{"compound": "KNa4GaO4", "space_group": "Pbca", "method": "r²SCAN", "mean Bader charge (K) [e]": 0.80, "mean Bader charge (Na) [e]": 0.85, "mean Bader charge (Ga) [e]": 1.75, "mean Bader charge (O) [e]": -1.49}